First-principles data

With r2SCAN+rVV10, we obtain for CsRbMgCrH₆ (space group P3m1) (AFM stacking of FM (0001) layers) a maximum local spin moment of 1.592 μB and an energy difference ΔE relative to the ferromagnetically initialised solution of -2.74 meV per Cr atom.